Compound, Symmetry, System, Theory, Remark, Result
Al₂Si₂O₇, Fdd2, -, r2SCAN meta-GGA, -, modulus of elasticity in shear 88 GPa; tensile modulus 225 GPa
Ra₂TiSnO₆(311) slab, Fm-3m, -, r2SCAN meta-GGA, -, surface energy γ 1.34 J m-2
magnesium metavanadate, C2/m, temperature: 300, "Boltzmann equation in PET-MAD, on a structure that the potential relaxed and DFT didn't", -, "coherence (tunnelling) conductivity normalised to total κL at 300 K (BTE, MLIP force constants) 11.96 %; MLIP-BTE ratio of four-phonon to total scattering for heat-conducting modes at T = 300 K 8.1 %; thermal-conductivity-weighted median phonon mean free path at 300 K from the BTE with a machine-learning interatomic potential 4.6 nm; phonon thermal conductivity along a at 300 K from the BTE with MLIP force constants 4.18 W m⁻¹ K⁻¹; b-axis lattice thermal conductivity at 300 K (machine-learned interatomic potential, phonon BTE) 6.29 W m⁻¹ K⁻¹; lattice contribution to the c-axis thermal conductivity at 300 K from Boltzmann transport theory with a machine learning potential (MLP) 3.94 W m⁻¹ K⁻¹"
HfCoAs, F-43m, temperature: 300, r2SCAN meta-GGA, -, lattice thermal conductivity κL in the c direction at 300 K from the phonon BTE with the r2SCAN functional 20.22 W m⁻¹ K⁻¹
Hg₂SnSe₄, P2₁2₁2₁, -, HSE06 hybrid DFT, -, theoretical band gap 0.87 eV
VFeRuAl, F-43m, temperature: 300, "Boltzmann equation in PET-MAD, on a structure that the potential relaxed and DFT didn't", -, "coherence (tunnelling) conductivity normalised to total κL at 300 K (BTE, MLIP force constants) 0.30 %; MLIP-BTE ratio of four-phonon to total scattering for heat-conducting modes at T = 300 K 3.9 %; thermal-conductivity-weighted median phonon mean free path at 300 K from the BTE with a machine-learning interatomic potential 73.2 nm; phonon thermal conductivity along a at 300 K from the BTE with MLIP force constants 34.82 W m⁻¹ K⁻¹; b-axis lattice thermal conductivity at 300 K (machine-learned interatomic potential, phonon BTE) 34.82 W m⁻¹ K⁻¹; lattice contribution to the c-axis thermal conductivity at 300 K from Boltzmann transport theory with a machine learning potential (MLP) 34.82 W m⁻¹ K⁻¹"
MgSi₂P₂Cl₂, R-3m, temperature: 300, r2SCAN+rVV10, -, "direction-averaged phonon thermal conductivity of the isotopically pure crystal at 300 K from the Boltzmann transport equation with r2SCAN 29.87 W m⁻¹ K⁻¹; proportion of heat-carrying phonon scattering due to four-phonon interactions in an r2SCAN BTE calculation at 300 K 9.0 %; phonon mean free path at which the normalized cumulative κL reaches 0.5 (BTE with r2SCAN, T = 300 K) 108.0 nm"
TiTaVO₆, P-42₁m, -, r2SCAN meta-GGA, -, volume per atom 10.8 Å³ per atom
CsSnTeF, P4mm, -, r2SCAN+rVV10, -, calculated density 4.61 g/cm³; decomposition energy (negative if stable) 146 meV atom⁻¹; energy of cohesion 3.35 eV atom⁻¹
SiCO4, I-4, -, rev-vdW-DF2, -, calculated density 2.77 g/cm³; decomposition energy (negative if stable) 224 meV atom⁻¹
Cu6In5AlO12, P-31m, "temperature: 300, grain: 50", Boltzmann equation in r2SCAN+U, -, "directionally averaged κL at 300 K (BTE, r2SCAN+U) 15.40 W m⁻¹ K⁻¹; smallest principal value of the lattice thermal conductivity tensor at 300 K from the Boltzmann transport equation with r²SCAN+U 13.84 W m⁻¹ K⁻¹; ratio of maximum to minimum directional lattice thermal conductivity at 300 K from the Boltzmann transport equation with r2SCAN+U 1.17; average phonon linewidth-to-frequency ratio at 300 K from the Boltzmann transport equation with r2SCAN+U 1.25 %; coherence fraction κC/κL at 300 K (r2SCAN+U, BTE) 2.83 %; average lattice thermal conductivity at 300 K for a grain size of 50 nm (r2SCAN+U) 6.0 W m⁻¹ K⁻¹"
Ag₄MoO₄, I-4, -, an optimally tuned hybrid with spin-orbit coupling, -, theoretical band gap 0.62 eV
CaSiP₂, I-42d, -, LAK, -, theoretical minimum vertical gap between the valence and conduction bands 2.32 eV
ZnSb₂(100) slab, Pna2₁, -, r2SCAN+rVV10, -, ionization energy 4.61 eV
BaCu₂O₂, I4₁/amd, -, HSE06 hybrid DFT, with a line 93% as strong at 557 cm⁻¹, position of the strongest IR peak (HSE06) 607 cm-1
La₄In₂O₉, P2₁/c, -, r2SCAN meta-GGA, -, net magnetic moment μ 0.00 Bohr magnetons per atom